Compound & Space group & Case & Theory & Remark & Result \\
\hline
Nb₂Mn₃Pt & R3̄m & Ni at the Pt position, substitution level 1/4 & DFT-PBEsol & - & electronic density of states near the Fermi level (within about 0.4 eV) 1.087 states/eV per atom \\
CuZnBi & F4̄3m & - & WC & - & enthalpy of formation 0.1 eV/atom \\
Li₂CaAg₂As₂ & R3̄m & (112̄0) slab, 11.0 Å thick & DFT (r2SCAN) & - & conduction band minimum below the vacuum level 4.2 eV \\
Ba₂SrAl₂As₄ & C2/m & (010) slab, 8.3 Å thick & DFT-PBEsol & - & E_vac − EF 3.2 eV \\
CaCuAl & - & (100) film, about 14 Å thick (on the ordered crystal's own axes), with Pt for the outermost Cu & hybrid DFT (HSE06) & - & calculated E_gap 0.0 eV \\
Zr2TiPt4Si4 & Immm & - & PET-OMat-S (machine-learned potential) & - & G_Hill 76.96 GPa; aggregate Young's modulus Y (VRH) 201.9 GPa; max. Γ phonon freq. (computed cell) 460.4 cm⁻¹; mixing enthalpy with respect to Immm Zr₃Pt₄Si₄ and Immm Ti₃Pt₄Si₄ 46.22 meV atom⁻¹; polycrystalline Poisson's ratio ν (Hill average) 0.312; longitudinal sound velocity vl (polycrystalline) 5.193 km s⁻¹ \\
hexagonal LiO & - & Pb at the Li position (site 1 of 2), substitution level 1/36 & WC & - & cell spin magnetic moment 1 μB; highest spin moment of any atom 0.087 μB \\
MgY2Te4 & C2/m & (110) surface, 12.2 Å film & hybrid DFT (HSE06) & - & ionization potential (IP) 5.7 eV \\
Ni₂AsSe₂ & P6₃/mmc & - & DFT (LDA) & - & electronic density of states near the Fermi level (within about 0.2 eV) 0.549 states/eV per atom \\
infinite-layer SrCuO₂ & P4/mmm & Fe at the Cu position, substitution level 1/8 & hybrid DFT (HSE06) & doubtful: it includes the strain energy of another functional's geometry & substitutional energy -4.9 eV \\
Ta₂NbCo₉ & R3̄m & (0001) slab, 18.5 Å thick & HSEsol & - & calculated E_gap 0.0 eV \\
Pd₂CuIn & P3m1 & Li at the Pd position (next to 3 In and 9 Pd), 5.56% Li substitution & hybrid DFT (HSE06) & - & electronic density of states near the Fermi level (within about 0.4 eV) 0.323 states/eV per atom \\